When the (100) facet of Cs2MoOBr5 (space group I4mm) (7.5 Å thick) is calculated with r2SCAN+D3(BJ) (remark: doubtful: it includes the strain energy of another functional's geometry), the surface energy per unit area is 0.15 J m⁻².
When the (110) surface of Sc4ZrNi5 (space group P4/mmm) (4.4 Å film) is calculated with r2SCAN meta-GGA, the surface energy per unit area is 1.34 J m⁻².